DFT results

1. a-InGaZnO4 (cooling rate 3 K/ps), Ga atom (neighbours O at 1.79, 1.84, 1.87 and 1.89 Å; nearest metal Zn at 2.90 Å; 4.47 Å from the defect) at an O vacancy (charge +1; the missing O was bonded to 1 Ga and 2 Zn; nearest metals Ga at 1.8 Å, Zn at 2.1 Å, Zn at 2.1 Å, Zn at 3.2 Å and Zn at 3.5 Å): r2SCAN meta-GGA (remark: a learned potential made the glass; this form is never the stable one in HSE06) site-projected s spin magnetisation (PAW sphere) 0.004 electrons, on-site p spin magnetisation within the PAW radius 0.004 electrons, d component of the site-projected spin magnetisation (PAW sphere) 0.001 electrons
2. a-In–Ga–Zn–O with cation ratio In:Ga:Zn = 1:3:6, O atom (bonded to 1 In and 3 Zn; 3.16 Å from the defect) at an O vacancy (charge 0; the missing O was bonded to 1 In and 2 Zn; nearest metals Zn at 1.6 Å, Zn at 1.7 Å, In at 1.9 Å, Zn at 3.0 Å and Zn at 3.0 Å): r2SCAN meta-GGA (remark: not checked against measurements; a learned potential made the glass; with the core hole its sign may differ) O 1s BE shift (initial state only) vs. mean O BE of the defect-free film 0.06 eV, O 1s BE shift (initial state only, same atom, defective minus pristine) -0.14 eV
3. gas-phase negative ion formation via e⁻ + HfCl(OH)3 → Hf(OH)3⁻ + Cl: PBE0-D3(BJ)//ωB97X-D3(BJ) (remark: not checked against measurements) thermodynamic threshold energy at 0 K 4.88 eV
4. Mo [Im-3m], interstitial Cl, another low site, Cl next to 6 Mo, 1.58 Å from the nearest ideal Mo site: r2SCAN meta-GGA (remark: not checked against measurements) E − E_ref (no ZPE, ref. = most stable site in r2SCAN, with Cl adjacent to 4 Mo) 0.13 eV
5. lanthanum and silicon co-doped monoclinic HfO2 (P21/c) on 6.25% and 3.12% of cation sites respectively, with 1.56% of O sites vacant for charge compensation, stress-free, one quasi-random Hf29La2SiO63 cell: r2SCAN meta-GGA (remark: not checked against measurements) shortest lattice parameter of the pseudocubic cell 5.170 Å, intermediate pseudo-cubic cell parameter 5.197 Å, long-axis lattice parameter of the pseudocubic cell 5.350 Å
6. (2×2) phase of fcc-site O on Ir(111) at 1/4 ML coverage, surface Ir atom (bonded to 9 Ir, and to C of the adsorbate; 1.2 Å below the adsorbate-free surface's top heavy atom) beside intact adsorbed hexafluoroacetylacetone (enol), coverage 0.98 per nm²: r2SCAN ΔSCF on r2SCAN+rVV10 geometries (remark: its lab check passed, but had no case like this; a bond of the surface opens) Ir 4f7/2 core-level binding energy relative to E_F (calibrated against one experimental peak) 60.69 eV, XPS chemical shift of Ir 4f7/2 from the substrate component -0.12 eV, ΔBE_initial(Ir 4f7/2) vs. substrate peak -0.25 eV, core-hole screening contribution to the Ir 4f7/2 BE shift relative to the substrate signal 0.13 eV
7. Si-terminated bare CoSi2(111) surface (outermost trilayer Si-Co-Si), C atom (in CH3; bonded to 3 H, and to Si of the surface) of reacted AlHMe2 (split into CH3Al (on Co and Si), H (on Co and Si) and CH3 (on Si)), coverage 0.91 per nm²: PBEsol ΔSCF on r2SCAN+rVV10 geometries (remark: its lab check passed, but had no case like this; other products may be lower) C 1s core-level binding energy relative to E_F (calibrated against one experimental peak) 283.34 eV
8. S substituting for Mo at the coincidence interface of tetragonal MoSi2(110) with Ti(0001), one solute atom per 0.71 nm², matched at 4:9 surface cells, rotated by 0.1°, Ti strained by 2.8% and 2.5%: r2SCAN meta-GGA (remark: not checked against measurements; an idealized interface, with no sites tried inside the Ti) ΔE_seg for the lowest-energy segregation site, bulk MoSi2 substitutional reference (negative = attractive) -4.69 eV
9. SO2 adsorbed on bare C54-TiSi2(001), coverage 0.64 per nm², reacted: split into 2 × O (on Si and Ti) and S (on Si and Ti), 2 S-O bonds opened: optB88-vdW (remark: not checked against measurements; the thin slab distorts; the surface is metastable, as it has a lower form; other products may be lower) energy of reactive adsorption from the gas phase, negative for exothermic adsorption -6.92 eV
10. MoSi2 (molybdenum disilicide) [I4/mmm, no. 139], Al_Mo defect: r2SCAN meta-GGA (remark: not checked against measurements; may not be converged with the cell's size) E_sol(Al), μ_Al = E_bulk(Al), μ_Mo = E_bulk(Mo) 3.81 eV
11. monoclinic HfO2 [P21/c], H on O's site, threefold O site, charge -1, H relaxed off the site: HSE06 hybrid DFT (remark: rough, as an atom is too loosely held to be harmonic) H–O bond-stretching force constant (4th closest O atom among the neighbours of H and of its original site) 0.7 eV/Å²
12. amorphous indium-gallium oxide (1:2 In:Ga), Ga atom (bonded to 4 O; to 5 O without the defect; 2.31 Å from the defect) at an O vacancy holding two H (charge 0; as two H on metals; the missing O was bonded to 4 Ga; nearest metals Ga at 1.6 Å, Ga at 2.1 Å, Ga at 2.3 Å, Ga at 2.3 Å and Ga at 3.2 Å): r2SCAN meta-GGA (remark: such values missed their lab check; a learned potential made the glass) ⁷¹Ga quadrupole coupling constant (C_Q) 17.3 MHz, EFG asymmetry parameter η 0.62
13. gas-phase dissociation TiCl3(OSiH3)⁺ → TiCl3 + SiH3O⁺ (rearranged): ωB97M-V//ωB97X-D3(BJ) (remark: not checked against measurements; unsure, as CCSD(T) disagrees; the ion is at best metastable) reaction energy for dissociation at 0 K -0.20 eV
14. gaseous BBrI, name: bromoiodoboron: r2SCAN-D4//ωB97X-D3(BJ) (remark: not checked against measurements) vertical IP 8.20 eV, vertical EA 0.69 eV, EA_adiab 1.54 eV, anion vertical electron detachment energy (VEDE) 2.36 eV
15. Re3B [Cmcm, no. 63]: RPBE (remark: not checked against measurements; the lattice has imaginary phonons at 295 K in one or more functionals) G/A (ballistic) across (001) 0.803 ×10¹⁵ S/m², G/A (ballistic) across (100) 0.901 ×10¹⁵ S/m², G/A (ballistic) across (010) 0.549 ×10¹⁵ S/m², G/A (ballistic) across (110) 0.882 ×10¹⁵ S/m², G/A (ballistic) across (101) 0.915 ×10¹⁵ S/m², G/A (ballistic) across (011) 0.756 ×10¹⁵ S/m²
16. GaAs (gallium arsenide) [F-43m, no. 216], cleavage along a (110) plane decorated with H interstitials, 8.8 H per nm² or 2 per primitive cell of the plane, neutral cell, cut between atomic planes 2.00 Å apart, with Ga and As outermost on both sides: r2SCAN meta-GGA (remark: not checked against measurements; the guests' form in the crystal is probably only metastable) change in rigid work of separation per H atom relative to the pure crystal -0.15 eV, maximum traction under rigid separation 15.4 GPa, relative shift of the maximum traction from the pure-crystal value -6.7 %
17. amorphous indium-gallium oxide (1:1 In:Ga), O atom (bonded to 2 In and 1 Ga at 1.85 to 2.14 Å), defect-free, quenched sample 3: LAK on r2SCAN geometries (remark: such values missed their lab check; a learned potential made the glass) ¹⁷O QCC (C_Q) 3.60 MHz
18. WSi2 [I4/mmm], jump of one host Si atom into a neighboring Si vacancy, 2.63 Å jump with fractional vector -0.5, -0.5, -0.17: PBEsol + a wind-force scattering model (remark: the same calculation in r2SCAN missed its lab check; the scattering model may not suit this case; the calculated sign isn't robust; its sign is often wrong in transition metals) electron-wind coefficient K = Z*_wind ρ for current along the jump (negative for a push along the electron flow) 1 μΩ cm
19. β-Si3N4(0001) with 6.0 OH and 6.0 NH per nm², reaction O-H* + SiMe3(NMe2) → O-SiMe3* + HNMe2 (SiMe3(NMe2) = (dimethylamino)trimethylsilane), 1.50 nm² cell: ωB97M-V//r2SCAN+rVV10 with a CCSD(T) cluster correction (remark: r2SCAN+rVV10 missed its lab check on barriers; a higher saddle may lie on the way; the saddle covers only part of the step; the slab has a lower form) ΔE‡ relative to the separated reactants -0.43 eV
20. AlN(10-10) with 1 ML NH2 atop surface Al and 1 ML H atop surface N (one per site), band of the rock of CH3 bonded to Si (mixed with the rock of NH2 bonded to Al; the 2nd highest in wavenumber of 3 such; 2 modes per cell) at the reacting site after the step N-H* + SiMe3(NMe2) → N-SiMe3* + HNMe2, 0.9 nm² cell: rev-vdW-DF2 (remark: not checked against measurements; the product may have lower forms) IR band intensity per simulation cell (electric field along the surface normal) 3.9 km/mol
21. sinoite (disilicon dinitride oxide), In_Si defect: HSE06 hybrid DFT (remark: a lower state may be missing; not checked against measurements) luminescence band width at 300 K for capture of an electron by the defect with charge 0 0.77 eV
22. Cl-terminated Si(100)-(2×1), one Cl per surface dimer atom, reaction Cl* + PH3 → PH2* + HCl, 1.18 nm² cell: ωB97M-V//r2SCAN+rVV10 (remark: r2SCAN+rVV10 missed its lab check on barriers) E_TS − E_IS, with the adsorbed state as initial state (IS) 1.13 eV, ΔE‡ relative to the separated reactants 0.97 eV
23. CH3C(CH2)N* → CH2C(CH2)N* + H* on the Al-terminated θ-CuAl2(001) surface: rev-vdW-DF2 (remark: not checked against measurements; the surface itself rearranges) reaction energy with each species adsorbed separately -0.14 eV
24. a rearranged form of amorphous SiO2 with OH, after replacing 4.1 OH per nm² by Cl, 1.45 nm² cell: RPBE//r2SCAN+rVV10 (remark: a rebuilt layer, which a real surface needn't reach; one patch of a glass that a learned potential made) ΔV_vac relative to the unmodified surface, referenced to the bulk-like potential in the slab interior 0.64 eV
25. Zr–N bond scission by HCl(aq) in the Zr(OH)3-NHZr(OH)3 cluster model of an oxidized Zr nitride surface, 3 further explicit waters, etchant at 1 mol/L, its parts already together, a path on which the metal first binds the new group: LC-ωPBE-D3(BJ)/SMD//B3LYP-D4 (remark: this method missed its lab check; rough, as its top isn't a saddle; the metal has fewer neighbors than in many solids, so may react far more easily than its film; the metal may hold too few waters; ωB97M-V's barriers on metals are below measured ones; forms with a further bridge, which can be much lower, were left out) overall free-energy barrier ΔG‡ (25 °C, largest climb from the reactants or any earlier minimum) 68.2 kJ mol⁻¹, log10 of the reaction rate per bond in 1/s from the Eyring equation at 25 °C with the preassociated etchant complex at 1 M 0.8
26. rock-salt hafnium nitride, r2SCAN structure: HSE06 hybrid DFT ρ₀λ product (constant mean free path approximation) 6.62 ×10⁻¹⁶ Ω m²
27. product complex of the gas-phase ligand exchange Cu(acac)2 + Zn(C2H5)2 → Cu(C2H5)(acac) + Zn(C2H5)(acac), doublet; acac: acetylacetonate: ωB97M-V//ωB97X-D3(BJ) (remark: not checked against measurements) relative enthalpy ΔH at 298 K (isolated reactants taken as zero) -68.3 kJ mol⁻¹
28. Ru2Si [Pnma, no. 62], Si_Ru–V_Ru defect complex: PBEsol + transition-state theory with r2SCAN vibrations (remark: the same calculation in r2SCAN missed its lab check on diffusion in compounds; a lower path may exist) log10 D_d ∥ a (defect diffusivity in cm²/s, T = 300 °C) -16.7
29. complexation of aqueous Hf(OH)4(H2O)2 by C3H7NO2 to form Hf(C3H6NO2)(OH)3(H2O) plus 2 H2O, ligand, in any protonation state: L-alaninate: PBE0-D3(BJ)/SMD//B3LYP-D4 with 12 explicit outer waters (remark: not checked against measurements, and ωB97M-V/SMD's mean absolute error on binding constants is 1.8 log units) log10(K_eq) at T = 25 °C 2.8
30. the gas-phase dissociation GeH(OMe) → Ge(OMe) + H: PBE0-D3(BJ)//ωB97X-D3(BJ) (remark: not checked against measurements) energy required to break the bond at T = 0 K 2.80 eV
31. vapor-phase exchange reaction of TaCl5 with SiH3N(CH3)2 yielding Ta(N(CH3)2)Cl4 and SiH3Cl: ωB97M-V//ωB97X-D3(BJ) (remark: not checked against measurements) ΔH‡(298 K) relative to separated reactants on the singlet surface 5.8 kJ mol⁻¹
32. gas-phase dipolar dissociation e⁻ + BS → B⁺ + S⁻ + e⁻: B2GP-PLYP-D3(BJ)//ωB97X-D3(BJ) (remark: not checked against measurements) thermodynamic threshold energy at 0 K 12.19 eV